At the BEEF-vdW on rescaled rev-vdW-DF2 geometries level, the Si-terminated NbSi2(10-12) surface with one Si atom at 1.9 Å depth replaced by Sb (remark: the same calculation in rev-vdW-DF2 missed its lab check on pure metals) shows a Sb-on-Si defect formation energy E_f (chemical potentials: gas-phase SbH3 − 3/2 H2 for Sb, elemental solid for Si) of 0.04 eV and a seg. energy (ref. like site at depth 4.1 Å, negative favors this site) of -0.08 eV.
According to rev-vdW-DF2//r2SCAN+rVV10, an inhibitor layer of ethanol (bound by EtOH + OH* → C2H5O* + H2O) on amorphous Ta2O5 with 4.7 OH per nm² (1.27 nm² cell) (remark: r2SCAN+rVV10 missed its lab check on layers' densities and losses; one patch of a glass that a learned potential made; the slab has a lower form) has a stepwise reaction energy per added molecule for a coverage increase from 0 to 0.8 molecules/nm² of -0.31 eV, a stepwise reaction energy per added molecule for a coverage increase from 0.8 to 1.6 molecules/nm² of -0.33 eV, a stepwise reaction energy per added molecule for a coverage increase from 1.6 to 2.4 molecules/nm² of -0.33 eV, a stepwise reaction energy per added molecule for a coverage increase from 2.4 to 3.1 molecules/nm² of -0.28 eV, a stepwise reaction energy per added molecule for a coverage increase from 3.1 to 3.9 molecules/nm² of -0.28 eV and a stepwise reaction energy per added molecule for a coverage increase from 3.9 to 4.7 molecules/nm² of 0.17 eV.
According to LDA, a 5-layer stack of MoS2 in AbA CaC AbA CaC AcA stacking (sites lettered from the bottom, anions in capitals) (remark: not checked against measurements) has an interlayer spacing between layers 1 and 2 from the bottom (nearest atomic planes) of 2.896 Å, an interlayer spacing between layers 2 and 3 from the bottom (nearest atomic planes) of 2.898 Å, an interlayer spacing between layers 3 and 4 from the bottom (nearest atomic planes) of 2.898 Å and an interlayer spacing between layers 4 and 5 from the bottom (nearest atomic planes) of 2.926 Å.
According to r2SCAN-D4//PBE0-D3(BJ), the gas-phase reaction P(tBu)3 → PH(tBu)2 + Me2C=CH2 (remark: not checked against measurements) has a single-step enthalpy barrier at 298 K of 250.3 kJ/mol.
According to optB88-vdW//PBE0-D3(BJ), the gas-phase reaction RhI3 → RhI2 + I (remark: not checked against measurements; a ground state's spin is unsure) has a ΔH_rxn at 298 K of 202.2 kJ/mol.
At the r2SCAN + harmonic transition-state theory level, near-interface oxygen vacancy in a-HfO2/a-InGaZnO4 (1.0 Å into the amorphous InGaZnO4 from interface 1, total charge +2, reaction: H in the O vacancy + H on a nearby anion → the vacancy + H2) (remark: one path at one site in one model; only H's modes are counted; no tunnelling; not checked against measurements) shows a ratio of forward rate constants for H and D, k_f(H)/k_f(D), at 125 °C of 3.6, a ratio of forward rate constants for H and D, k_f(H)/k_f(D), at 400 °C of 2.2, a H/D KIE for the reverse step at 125 °C of 2.4 and a H/D KIE for the reverse step at 400 °C of 2.1.
According to ωB97M-V//ωB97X-D3(BJ), the dissociative attachment of a free electron to IrHCl2 (gas phase, products IrHCl⁻ and Cl) (remark: not checked against measurements) has a thermodynamic threshold energy at 0 K of 0.98 eV.
At the HSE06 level, a rhodium atom occupying a carbon lattice site in zinc-blende carborundum (with the pure elements as reservoirs) (remark: a hybrid suits this metal reservoir poorly; not checked against measurements) shows a formation energy ΔE_f with the Fermi level at the center of the bandgap of 2.77 eV, a defect charge state q (E_F at midgap) of 1 e and a formation energy at the VBM for charge state +1 of 1.66 eV.
At the RPBE//rev-vdW-DF2 level, the reaction between adsorbed CH and one oxygen adatom giving adsorbed OH and a carbon adatom on the (111) face of iridium (remark: not checked against measurements) shows a reaction energy with each species adsorbed separately of 0.74 eV.
According to r2SCAN on r2SCAN+rVV10 geometries, an N atom (bonded to O, and to 3 Ti of the surface) of intact adsorbed NO on TiN(111) covered by 2/3 ML O + 1/3 ML OH, both on the N sites that continue the bulk lattice (coverage 1.08 per nm²) (remark: an idealized termination; a bond of the surface opens) has a Bader atomic charge q(N) in the electronic ground state of -0.86 e, a final-state Bader charge of N, including the core-hole charge of -0.82 e and a Bader electrons gained by the adsorbate upon core-hole creation (overestimates the charge transfer) of 0.78.
According to r2SCAN + spin-orbit coupling, YCoSi2 (Cmcm, orthorhombic) (r2SCAN structure, axes c < a < b) has a ⟨v_F⟩ of 5.69 ×10⁵ m/s.
According to transition-state theory on optB88-vdW//r2SCAN+rVV10, the reaction MoO2(acac)* + H2 → MoHO2* + Hacac on β-Si3N4(0001) with 6.0 OH and 6.0 NH per nm², carrying the product of O-H* + MoO2(acac)2 → O-MoO2(acac)* + Hacac (1.50 nm² cell, gas at 10 Pa) (remark: not checked against measurements; the slab has a lower form) has a log10 of net reaction events per site per second at 150 °C, disregarding competing reactions of -15.2, a log10 of net reaction events per site per second at 250 °C, disregarding competing reactions of -10.8, a log10 of net reaction events per site per second at 350 °C, disregarding competing reactions of -8.2 and a log10 of net reaction events per site per second at 450 °C, disregarding competing reactions of -6.5.
According to a mean-field microkinetic model on optB88-vdW//rev-vdW-DF2 (worse than guessing on published processes), thermal ALD of Ru on Ru(0001) using RuH2(PF3)4 and H2O (doses: 10 Pa for 2 s then 100 Pa for 10 s, with 5 s purges) (remark: this model missed its lab check; no growth of Ru, with solid RuO2 favoured; that may be false, as this functional puts deposition too far uphill) has a net growth per cycle (GPC) of Ru at 200 °C of 0.15 atoms/nm².
At the HISS level, Au on Si's site next to In on Si's site in diamond cubic Si (Fd-3m) (net spin 1 μB at charge -1 and 0 μB at charge -2) (remark: such values missed their lab check) shows a photoluminescence linewidth at 0 K for recombination of a valence-band hole with the defect in charge state -2 of 0.11 eV.
At the transition-state theory on r2SCAN-D4//PBE0-D3(BJ) level, the gas-phase reaction WCl6 + H2 → WHCl5 + HCl (remark: not checked against measurements) shows a log10 k_eff (s⁻¹) per molecule at 100 Pa co-reactant pressure and 200 °C of -10.4, a log10 k_eff (s⁻¹) per molecule at 100 Pa co-reactant pressure and 300 °C of -7.8 and a log10 k_eff (s⁻¹) per molecule at 100 Pa co-reactant pressure and 400 °C of -5.9.
At the PW6B95-D3(BJ)//ωB97X-D3(BJ) level, the gas-phase reaction CoCp2 + Si(OH)(NH2)3 → Co(OSi(NH2)3)Cp + CpH (second reactant: a molecular model of a silanol on nitride; surface modeled: silicon nitride) (remark: not checked against measurements; the new group bends back onto the metal, which a surface may not allow; a ground state's spin is unsure) shows a heat of reaction ΔH at 298 K of 55.5 kJ/mol.
At the r²SCAN level, the (10-12) twin boundary in WC-type MoP (remark: not checked against measurements) shows a work of separation into two free surfaces of 3.71 J/m².
According to RPBE ΔSCF on r2SCAN+rVV10 geometries, an N atom (bonded to 2 C; accepting an H bond from N) of gaseous N,N'-dimethyl-2,4-pentanediimine (enamine) (Hnacnac) (isolated molecule) has a N 1s ionization potential (IP, relative to vacuum, aligned to one experimental line) of 402.68 eV and a ΔBE(N 1s) vs. gas-phase NH3 (reference N bonded to 3 H) of -2.84 eV.
According to HISS + transition-state theory with r2SCAN prefactors, H_i in amorphous InGaZnO4 generated with a cooling rate of 270 K/ps (168-atom sample no. 7) (remark: a learned potential made the glass; the activation energy is too high, to judge by measurements) has a log₁₀ D_q (cm² s⁻¹), q = +1, at 100 °C of -19.5, a log₁₀ D_q (cm² s⁻¹), q = +1, at 200 °C of -15.5, a log₁₀ D_q (cm² s⁻¹), q = +1, at 300 °C of -13.0 and a log₁₀ D_q (cm² s⁻¹), q = +1, at 400 °C of -11.1.
According to r2SCAN+rVV10, the etch step (*O)3Si(OCH3) + HF(g) + H2O(g) → (*O)2SiF(OCH3) + *OH + H2O(g) (HF breaking the Si-O back bond, with H2O as the proton's relay) on hydroxylated α-cristobalite SiO2(101) (4.9 OH/nm², single silanols) (1.63 nm² cell) has a zero-point energy correction to the barrier relative to the adsorbed reactant of -0.01 eV, a zero-point vibrational energy (ZPVE) contribution to the transition state energy relative to isolated reactants of 0.17 eV, a zero-point energy correction to the co-adsorption energy of the two reactant molecules of 0.19 eV and a ZPE correction to the reaction energy (separated reactants → separated products) of 0.11 eV.
According to r²SCAN, Si substituting for Mo at the coincidence interface of tetragonal MoSi2(110) with N-terminated TiN(111) (substituting on the most open Mo site, one antisite atom per 0.71 nm², matched at 4:9 surface cells, rotated by 0.1°, TiN strained by 0.9% and 0.6%) (remark: not checked against measurements; an idealized interface, with no sites tried inside the TiN; the antisite atom relaxes over 1 Å off that site) has an energy change on moving the solute from a substitutional site in bulk MoSi2 to the segregation site of -2.70 eV.
At the r2SCAN on r2SCAN+rVV10 geometries level, one NO molecule in BPSG with an atomic ratio B:P:Si = 3:2:14 (modeled as Si28B6P4O75) (remark: not checked against measurements; the glass is a bond-switching model; the search can miss sites where the gas takes an electron or reacts) shows a gas permeation barrier, taken as the maximum insertion energy along the easiest path through the glass with respect to the free gas (median of 5 supercells) of 0.74 eV and a median migration energy E_m of 5 model cells (deepest site to the peak of the lowest-barrier path across the glass) of 0.84 eV.
According to r2SCAN+rVV10, hydroxylated anatase TiO2(001) (4.7 terminal OH nm⁻²) after exchange of 0.8 OH nm⁻² for Br (1.28 nm² cell) (remark: a rebuilt layer, which a real surface needn't reach) has a highest occupied energy level in the top half of the slab with respect to vacuum of -7.88 eV and a lowest unoccupied eigenvalue of the upper half of the slab, aligned to the vacuum level of -5.46 eV.
According to harmonic transition-state theory on optB88-vdW//rev-vdW-DF2, the formation of PH2* and H* from PH3* on the Mo/N-terminated β-Mo2N(001) slab (remark: the same calculation in rev-vdW-DF2 missed its lab check on barriers; the saddle is mainly another motion than the bond's breaking) has a log10(k_f/s⁻¹) at 200 °C of 10.7, a log10(k_f/s⁻¹) at 300 °C of 10.9, a log10(k_f/s⁻¹) at 400 °C of 11.0, a log₁₀(k_−1/s⁻¹), reverse step, per site with θ = 1 for each reacting adsorbate, T = 300 °C of 3.6 and a log10 of the fraction of gas-phase collisions with the surface that lead to reaction at 300 °C of 0.0.
At the rev-vdW-DF2//r2SCAN+rVV10 level, the etch step *PtCl2 + *Cl → PtCl3(g) (the Pt is an adatom, and takes Cl from the terrace) on Pt(111) with 0.9 Cl per nm² on its terrace (1.07 nm² cell) (remark: not checked against measurements; a higher saddle may lie on the way; its electronic state is in doubt; the open-shell product is less sure) shows an overall energy barrier, desorption included (largest energy rise from any state to any later state) of 3.78 eV.
According to transition-state theory on RPBE with PBEsol's prefactor, a single Ru adatom on two layers of pseudomorphic Ir on Rh(111) (remark: not checked against measurements; functionals disagree on its spin; the added element's arrangement is assumed) has a site-to-site jump frequency per path along the easiest direction at 25 °C of 1.1e+08 s⁻¹, a site-to-site jump frequency per path along the easiest direction at 100 °C of 8.2e+08 s⁻¹, a site-to-site jump frequency per path along the easiest direction at 250 °C of 8.3e+09 s⁻¹ and a site-to-site jump frequency per path along the easiest direction at 400 °C of 3e+10 s⁻¹.
According to B3LYP-D4/C-PCM, the first intermediate species in the mechanism by which HF2⁻ splits the In–P linkage of In(OH)2(H2O)–PH2 (a molecular cluster model of InP) in water (3 further explicit waters, etchant at 1 mol/L, a path on which the metal first binds the new group; at this point: with the bond whole and a new group other than water on the metal) has an In(central)–P(leaving) bond length of 2.510 Å, a new In–F bond length of 2.158 Å and a bond angle between the newly attached and departing groups of 100 deg.
At the ωB97M-V/SMD//B3LYP-D4 level, the aqueous cleavage of the Si-O bond of Si(CH3)(OH)2-OSiH3 (a cluster model of a low-k organosilicate) by OH⁻ with N(CH3)4⁺ (3 further explicit waters, etchant at 1 mol/L, its parts already together, associative path) (remark: this method missed its lab check) shows a Gibbs free energy barrier at 25 °C (largest rise from the reactants or any preceding minimum) of 61.2 kJ/mol and a log₁₀(k_TST/s⁻¹) per bond (25 °C, [preassociated etchant] = 1 M) of 2.1.
According to ωB97X-D3(BJ), gaseous SiCl3(OH)⁺ (doublet, cation of: trichloro(hydroxy)silane) has a Hirshfeld charge on Si of 0.52 e, a lowest Cl Hirshfeld atomic charge of 0.05 e, a most positive chlorine Hirshfeld atomic charge of 0.22 e, a net Hirshfeld charge of the hydroxide ligand of -0.01 e, a Hirshfeld spin population on the Si atom of 0.01 and a lowest Hirshfeld atomic spin density among the Cl atoms of 0.00.
According to CCSD(T)//ωB97X-D3(BJ), gaseous BaI (name: barium monoiodide) (remark: not checked against measurements; the ion may have a lower form; the neutral has a lower form) has an adiabatic ionisation energy of 5.06 eV.
According to r2SCAN on HSE06 geometries, a vacancy–hydrogen defect pair (V_{Ga}–H_{i}) in wurtzite gallium mononitride (P63mc, hexagonal) (charge +1, spin 3/2, about Cs symmetry, nucleus: Ga with 4 N at 1.93 to 1.94 Å, 1.94 Å from the atom with the most spin, mean of 2 alike, the lower in isotropic coupling's size of 2 such) (remark: a state with opposed spins is lower; the ground state is unsure) has a ⁶⁹Ga nuclear quadrupole coupling eQV_zz/h of 10.5 MHz and a N↑ − N↓ in the atom's Voronoi cell of -0.006 electrons.
At the harmonic transition-state theory on rev-vdW-DF2 level, the elementary step *BN → *B + *N on the Al/Sc-terminated (111) surface of Al3Sc (remark: this method missed its lab check on barriers; the surface itself rearranges) shows a log10(k_f/s⁻¹) at 200 °C of 0.5, a log10(k_f/s⁻¹) at 300 °C of 2.7 and a log10(k_f/s⁻¹) at 400 °C of 4.2.